Computed values

At the vdW-DF-cx level, a sheet of Mo2SeTe3 in Pmn21 (2 layers) (remark: doubtful) shows an electron affinity χ of 3.85 eV. According to SevenNet-l3i5+D3(BJ) (machine-learned potential), monoclinic GaIn5Se6 in Cm has a VRH shear modulus G of 12.19 GPa, a Young's modulus (Voigt–Reuss–Hill average) of 32.07 GPa and a Voigt-Reuss-Hill Poisson ratio ν_VRH of 0.315. According to GGA-PBEsol, the (110) surface of cubic zirconium nitride fluoride in F-43m (7.3 Å film) has an average distance from each atom to its closest neighbor of 2.082 Å, a z_max − z_min of the slab's atomic positions of 6.576 Å and a smallest interatomic separation of 1.993 Å. According to GGA-PBEsol, cubic NbTa in Pm-3m has a K0 of 195 GPa. At the LDA level, a sheet of Pb2Ge6S3Se5 shows a hole eff. mass (directional harmonic avg.) of 0.229 mₑ. At the LAK level, Co substituting for Si (next to 1 Si and 3 Sn) in Si3CSn2 in P3m1 (1 in 12) (remark: doubtful: it includes the strain energy of another functional's geometry) shows a substitution energy of 1.51 eV. According to r²SCAN+D3(BJ)-ATM, Te11Se in C2 has a calculated energy gap of 0.42 eV. At the MACE-MPA-0 (machine-learned potential) level, the (110) surface of 3C-carborundum in F-43m (9.2 Å film, hydrogen-capped) shows a surface formation energy with respect to the bulk and H2 molecules of -0.392 J/m². According to GGA-PBEsol, trigonal Al2F9Ga in P-3m1 has a volumetric mass density of 3.312 g/cm3, an average distance from each atom to its closest neighbor of 1.813 Å, a lattice parameter a of 5.180 Å, a c-axis length of 6.357 Å, a mean Al–neighbor distance (6 nearest neighbors) of 1.808 Å and a mean Ga–neighbor distance (6 nearest neighbors) of 1.883 Å. According to GGA-PBEsol, In substituting for Sn (site 1 of 4) in Sn4Ge9Si3 in P3m1 (25% In) (remark: doubtful) has a net magnetic moment of the simulation cell (spin only) of 0.273 Bohr magnetons and a max. atomic spin moment ms of 0.042 Bohr magnetons. At the PBE+D3(BJ) level, orthorhombic CuO4Sn3 in Pmm2 shows a lattice parameter a of 3.941 Å, a cell length b of 7.424 Å, a c-axis length of 4.692 Å, a volumetric mass density of 5.850 g/cm3, an average distance from each atom to its closest neighbor of 2.072 Å and an average interlayer distance d of 4.692 Å. According to GGA-PBEsol, orthorhombic MgSc3 in Imm2 has a mean Mg–neighbor distance (12 nearest neighbors) of 3.198 Å. At the LDA level, the (110) surface of Mo in Im-3m (15.7 Å film) shows a density of states within about 0.2 eV of the Fermi energy of 0.794 states/eV per atom. According to LDA, a sheet of MgHgI4 in P21/m (1 layer) has an electron affinity χ of 4.16 eV. According to GGA-PBEsol, the (001) surface of cubic CoNi in Fd-3m (5.2 Å film) has a magnetization M of 1.26 μ_B/atom. At the PET-MAD-S 1.6 (machine-learned potential) level, trigonal F6GeKRb in P3m1 shows a VRH shear modulus G of 16.98 GPa, a Young's modulus (Voigt–Reuss–Hill average) of 43.30 GPa, an elastic stiffness coefficient c11 of 66.17 GPa, an elastic stiffness coefficient c12 of 22.67 GPa, an elastic stiffness coefficient c13 of 16.59 GPa and an elastic stiffness coefficient c33 of 48.65 GPa. At the PBE0@PBE level, a N_O center (site 1 of 4) in monoclinic GeO4Si in P2_1 (1 in 16) shows a calculated energy separation between the highest filled and lowest empty states of 3.848 eV, a net magnetic moment of the simulation cell (spin only) of 1 Bohr magnetons and a max. atomic spin moment ms of 0.296 Bohr magnetons. According to r²SCAN+D3(BJ), a V_O× center (next to 1 Al) in trigonal Al2CdO6Sn in P-3m1 (30-atom cell, from the pure elements) (remark: doubtful) has a formation enthalpy of 2.86 eV. According to LAK, a sheet of AlIn5Te3Se3 (remark: doubtful) has an E_vac − E_VBM of 5.73 eV. At the GGA-PBEsol level, a V_S× center (site 1 of 2) in monoclinic Pb3S3SeSn3Te2 in Cm (36-atom cell) shows a calculated energy separation between the highest filled and lowest empty states of 0.071 eV. At the GGA-PBEsol level, the (10-10) surface of hexagonal iron palladium in P6_3/mmc (6.9 Å film) shows an average distance from each atom to its closest neighbor of 2.559 Å, a z_max − z_min of the slab's atomic positions of 5.687 Å and a smallest interatomic separation of 2.474 Å. According to GGA-PBE, the (010) surface of TaAl in Cmmm (19.0 Å film) has a calculated energy gap of 0.00 eV. Experiment gives bulk TaAl (phase not stated) a band gap of 0 eV (metallic, no gap). At the HSE06@PBE level, monoclinic hafnium zirconate in Pc shows a calculated smallest valence-to-conduction band gap at the same k-point of 6.250 eV. At the r²SCAN level, a neutral Hf vacancy (site 1 of 2) in AlHf2VO8 in I-4 (24-atom cell, from the pure elements) (remark: doubtful: it includes the strain energy of another functional's geometry) shows a formation enthalpy of 16.99 eV.